hfac adsorbed on Ir(211), hfac: hexafluoroacetylacetonate; optB88-vdW//rev-vdW-DF2 (remark: the same calculation in rev-vdW-DF2 missed its lab check); E_f (vs. H₂O(g), CH₄(g), HF(g), H₂(g)) 7.41 eV